{"formula": "[NbO(C₅H₇O₂)(OH)₂(H₂O)] in aqueous solution", "case": "distorted octahedral, singlet, ligand bound by 2 carbonyl O; ligand, in any protonation state: acetylacetonate", "xc": "ωB97M-V/SMD//B3LYP-D4 with no outer waters", "Wiberg bond order from Nb to the ligand's carbonyl O": 0.45, "Wiberg bond index (WBI) of the Nb–oxo bond": 1.84, "smallest WBI between Nb and coordinated OH⁻": 0.81, "highest WBI among the Nb–OH bonds": 0.83, "Wiberg bond order between Nb and coordinated water": 0.16}